Simulation summary

Formula  Symmetry  System  experiment  Method  Remark  Result
In4CdP4S  R3m, rhombohedral  -  -  PET-OMat-S (machine-learned potential)  -  volume 26.4 Å³ per atom
Ir7Cr  Fm-3m, cubic  (111) plane strained biaxially by +3%, remaining dimensions unchanged  -  DFT-LDA  doubtful  magnetocrystalline anisotropy (positive for an easy axis) 0.019 meV/atom
CuPtBa2  R3m, rhombohedral  -  -  optB88-vdW  -  volume 36.7 Å³ per atom
ZrCoGa5  P4/mmm  -  -  optB88-vdW  -  calculated band gap 0.00 eV
Ni5PtCoPd3  Pm, monoclinic  -  -  EAM (force field)  -  shear modulus (Hill average) 52.84 GPa; Young's modulus (Hill average) 143.4 GPa; Poisson's ratio (Hill average) 0.357; longitudinal speed of sound in a polycrystal 4.546 km/s; transverse speed of sound in a polycrystal 2.146 km/s; elastic Debye temperature 309.4 K
Sr2ZnO3  P-3m1  -  -  sX-LDA  -  calculated smallest direct gap 4.389 eV
ordered SrCuCrTe0.5S2.5  Pm, monoclinic  -  -  HSE06 hybrid DFT  -  largest spin moment on one atom 3.117 μB
ZrMoSi2C4  P3m1  P3m1 order with 40% unlike pairs  -  mBEEF  doubtful: the average over energy may be far from the value at the Fermi level itself, and can even change the other way  density of states within about 0.4 eV of the Fermi level 0.343 states/eV per atom
Ni4CoMn3  P4/mmm, tetragonal  +1.5% (001) biaxial strain  -  GGA-PBEsol  -  magnetic moment 1.07 μB per atom
InAuZr  P-43m, cubic  -  -  optB86b-vdW  doubtful: it includes the strain energy of another functional's geometry  formation energy -0.22 eV per atom
NiFe5Co4  P2/m, monoclinic  -  -  EAM (force field)  doubtful  bulk modulus 175 GPa
C2H8ZnN2O4Te2  P2_1/c, monoclinic  at p = 8 GPa  -  rVV10  -  calculated band gap 2.00 eV
TaNi2ScO6  R3, rhombohedral  -  -  AM05  -  magnetic moment 0.01 μB per atom
Al3Pd2Hf3  P-62m, hexagonal  -  -  TM  -  density of states within about 0.2 eV of the Fermi level 0.573 states/eV per atom
LaCoZn3  Pm-3m  at 15 GPa  -  PBEsol+DMFT  -  largest lasting moment of a d shell in the paramagnet 0.217 μB; largest instantaneous moment of a d shell 1.272 μB; mass enhancement of the quasiparticles 1.220
Ru4CoPtAl6  P4/mmm  +0.5% biaxial strain in the (001) plane  -  GGA-PBEsol  -  density of states within about 0.4 eV of the Fermi level 0.617 states/eV per atom; energy relative to the unstrained cell 0.663 meV/atom; mean in-plane stress, positive in tension 1.722 GPa
BaSrCaPbSe4  P1  -  -  GGA-PBEsol  doubtful: it relaxed to a cell whose proportions differ from the given one's by over 8%  hole mass (harmonic mean over directions) 0.564 m_e; energy relative to the P2/m order -6.895 meV/atom
TaKO3  Pm-3m, cubic  -  electron mass 0.8 m_e (perovskite, density-of-states, Seebeck coefficient)  HSE06 hybrid DFT  -  electron effective mass 0.40 electron masses
C14H14N4O4  P-1  +4.5% biaxial strain in the (100) plane, other dimensions held  -  DD-PBE0  -  calculated smallest direct gap 5.196 eV
pyrite-type GeN2  -  (001) plane strained biaxially by +1%, remaining dimensions unchanged  -  r2SCAN meta-GGA  -  electron effective mass 0.51 electron masses
Hf2ZrTiO8  P-42m  -  -  GGA-PBEsol  doubtful  hole mass (harmonic mean over directions) 2.264 m_e
Al2GaScO6  P-3m1, trigonal  uniaxially strained by +3% along [0001]  -  PBE0  -  calculated smallest direct gap 5.881 eV
MnSrSi  P4/nmm, tetragonal  -  -  HSE06 hybrid DFT  doubtful: it includes the strain energy of another functional's geometry  formation energy -0.09 eV per atom
Pd8PtLa3  R-3m, rhombohedral  -  -  GGA-PBEsol  -  lowest optical phonon at the zone centre (negative if imaginary) 19.63 cm⁻¹